First-principles data

amorphous SiO2 with 4.1 OH per nm², gain peak (mostly the bend of OH bonded to Si) in the infrared difference spectrum (after less before, reacting groups only, field normal to the surface, 20 cm-1 line width) of the step O-H* + SiMe3Cl → O-SiMe3* + HCl, 1.5 nm² cell by r2SCAN+rVV10 (remark: such values missed their lab check in r2SCAN+rVV10; one small patch, and a learned potential made the glass; the product may have lower forms) -> harmonic frequency 1161 cm⁻¹